Calculated properties

W diffusion along the Σ3(111)[1-10] symmetric tilt GB in bcc Mo was studied in r2SCAN (remark: this method missed its lab check), where its energy of the substitutional W above the most stable state of W there equals 0.00 eV, its energy of the pair of substitutional W and a vacancy on Mo sites above the most stable state of W there equals 1.11 eV and its energy of the W interstitial or interstitialcy above the most stable state of W there equals 1.15 eV.
Within CCSD(T)//ωB97X-D3(BJ), the gas-phase dissociative ionization e⁻ + AlMe(acac) → AlMe⁺ + acac + 2 e⁻ (acac: acetylacetonato) (remark: not checked against measurements) is found to have a thermochemical threshold energy at 0 K of 11.86 eV.
Within PBEsol on HSE06 geometries, Mo on Zn's site in wurtzite ZnO (space group P63mc) (charge +2, spin 1, about C3v symmetry, nucleus: O with 3 Zn at 1.97 Å and 1 Mo at 2.19 Å, 2.19 Å from the atom with the most spin) is found to have an isotropic ¹⁷O hyperfine coupling a of 0.84 MHz, an axial ¹⁷O hyperfine coupling b (A∥ = a + 2b) of 1.19 MHz, a quadrupole coupling eQVzz/h of ¹⁷O of 0.55 MHz and a net spin on the atom (in its Voronoi cell) of 0.036 electrons.
Within r2SCAN-D4//ωB97X-D3(BJ), the gas-phase ligand exchange Sc(Me-amd)Cp2 + AlH3 → ScHCp2 + AlH2(Me-amd) (Me-amd: N,N'-dimethylacetamidinate) (remark: not checked against measurements) is found to have a reaction enthalpy at 298 K of 1.2 kJ/mol.
Within r2SCAN+rVV10, the reaction In-O + H2S → In-SH + H-O of one molecule with one In-O bond in InGaZnO4 with an amorphous structure (representative In–O bond of 2.13 Å, attacked In 6-coordinated by O, leaving O bonded to 1 Ga and 2 In at 98° and 136° to the bond, product state) (remark: a learned potential made the glass; other bonds change too; the molecule falls apart with no barrier) is found to have a Bader charge of the attacked In of 1.83 e, a Bader charge of the leaving O of -1.30 e, a Bader charge of the molecule's S of -0.49 e and a Bader charge of the transferred H of 0.61 e.
gaseous SnCl3(hfac) (name: trichloro(hexafluoroacetylacetonato)tin) was studied in G0W0@ωB97X-D3(BJ)//ωB97X-D3(BJ) (remark: not checked against measurements), where its binding energy of occupied level 14 (counted from the highest, with levels of like energy grouped) equals 16.5 eV, its binding energy of occupied level 15 (counted from the highest, with levels of like energy grouped) equals 16.6 eV, its binding energy of occupied level 16 (counted from the highest, with levels of like energy grouped) equals 17.0 eV, its binding energy of occupied level 17 (counted from the highest, with levels of like energy grouped) equals 17.4 eV, its binding energy of occupied level 18 (counted from the highest, with levels of like energy grouped) equals 17.6 eV and its binding energy of occupied level 19 (counted from the highest, with levels of like energy grouped) equals 17.9 eV.
Within ωB97M-V//ωB97X-D3(BJ), the gas-phase dissociative electron attachment e⁻ + Ru(NH2)(hfac)(CO)2 → Ru(NH2)(hfac)(CO)⁻ + CO (hfac: hexafluoroacetylacetonato) (remark: not checked against measurements) is found to have a thermochemical threshold energy at 0 K of -0.98 eV.
Within r2SCAN+rVV10, W replacing Al in ordered AlSb0.75As0.25 (space group P-43m) (alloy with an ordered atomic arrangement) (remark: the spin is unsure) is found to have a unpaired electrons (charge +1) of 2, a unpaired electrons (charge 0) of 3, a local moment on the W atom (charge +1, in its PAW sphere) of 1.72 μB and a local moment on the W atom (charge 0, in its PAW sphere) of 2.26 μB.
Within r2SCAN+rVV10//rev-vdW-DF2, dissociation of adsorbed CH2N into HCN* and H* on Al-terminated NiAl(100) (remark: not checked against measurements) is found to have a reaction energy (each species adsorbed separately) of -0.22 eV.
interstitial H near the interface of SiO2 on the polar faces of 4H-SiC (model 3) (4.9 Å into the 4H-SiC from interface 1, the Si face, (0001), of 4H-SiC against SiO2, bonded to 1 C + 1 Si at charge +1, bonded to 3 Si at charge -1) was studied in HSE06 (remark: one site in one model; a metastable level; this method missed its lab check), where its vertical level above valence band of 4H-SiC (charge 0 to -1) equals 2.00 eV, its relaxation energy after the vertical transition (charge 0 to -1) equals 0.77 eV, its vertical level above valence band of 4H-SiC (charge -1 to 0) equals 0.59 eV, its relaxation energy after the vertical transition (charge -1 to 0) equals 0.65 eV and its mass-weighted displacement ΔQ between the charge states (0/-1) equals 1.1 amu^½ Å.
Within r2SCAN, grain-boundary Sn in bcc W, S3 (112)[1-10] symmetric tilt boundary (W-site substitution at the loosest site, GB area per solute 0.74 nm²) (remark: this method missed its lab check) is found to have a segregation energy from a substitutional site in bulk W (negative if bound) of -0.29 eV.
A vacancy of B in BN (space group F-43m) (net spin 3 μB at charge 0 and 2 μB at charge -1) was studied in HSE06 (remark: such values missed their lab check), where its emission width at 0 K (hole capture at charge -1) equals 0.55 eV.
Within RPBE on rescaled r2SCAN geometries, a free-standing 0.36 nm thick (101) film of Os2Al3 (space group I4/mmm) (6 atomic layers, both faces Al-terminated and cut 0.59 Å above the next Al layer, 300 K, current along [1-1-1]) (remark: not checked against measurements) is found to have a ballistic conductance per width (Fermi level shifted by -0.2 eV) of 0.968 G₀/nm, a ballistic conductance per width (Fermi level shifted by -0.1 eV) of 1.08 G₀/nm, a ballistic conductance per width (Fermi level shifted by +0.1 eV) of 1.40 G₀/nm and a ballistic conductance per width (Fermi level shifted by +0.2 eV) of 1.07 G₀/nm.
An O atom (bonded to 2 Ga and 1 Zn at 1.86 to 1.99 Å) in amorphous oxide of Ga and Zn in the atomic ratio 2:1 (undefected host, quenched structure no. 5) was studied in LAK on r2SCAN geometries (remark: such values missed their lab check; a learned potential made the glass), where its quadrupole coupling C_Q of ¹⁷O equals 3.21 MHz.
The recoil ejection of Br from the surface of Br/Ge(100) at a coverage of 6.3 nm⁻² (substrate initially bare with p(2×2) buckled dimers) (outermost Br atom with 1 Br-Ge bond to the surface, recoil along the outward surface normal, 1.28 nm² cell, 0 K) was studied in r2SCAN molecular dynamics (remark: this method missed its lab check on differences between elements' cohesive energies; from the kinematics of one elastic head-on hit from behind, so not a sputtering threshold), where its minimum He ion energy to give the threshold recoil equals 20.6 eV, its minimum Ne ion energy to give the threshold recoil equals 5.83 eV, its minimum Ar ion energy to give the threshold recoil equals 4.22 eV, its minimum Kr ion energy to give the threshold recoil equals 3.75 eV, its minimum Xe ion energy to give the threshold recoil equals 3.99 eV and its minimum electron energy to give the threshold recoil equals 122 keV.
An ordered monolayer of the phosphonic acid C12H27O3P (R-PO(OH)2 → RPO3H* + H*, R = dodecyl, H* on a surface anion) on bare (1-102)-oriented α-Al2O3 substrate was studied in r2SCAN+rVV10 on rev-vdW-DF2 geometries (remark: this kind of calculation missed its lab check; at one density or more, protons moved, so the layer isn't quite the equation's product), where its packing density with the lowest energy per molecule (out of 2.74 and 4.11) equals 4.11 molecules/nm².